* AuSbS2 [P3m1]: PET-MAD-S 1.6 (machine-learned potential) formation energy from the elements 0.1 eV atom⁻¹
* LuPt2Si2 [I4/mmm, No. 139]: GGA-PBE (remark: doubtful: it includes the strain energy of another functional's geometry) formation energy from the elements -0.9 eV atom⁻¹
* ZrSiO4 [F-43m, No. 216]: DFT-LDA formation energy from the elements -3.2 eV atom⁻¹; vs measured: ZrSiO4 (phase not stated): formation enthalpy -2023.8 kJ/mol (298 K)
* ilmenite TiNiO3 [R-3, No. 148]: GGA-PBEsol formation energy from the elements -2.2 eV atom⁻¹; vs measured: formation enthalpy -1202.4 kJ/mol, or -2.4924 eV/atom (298 K)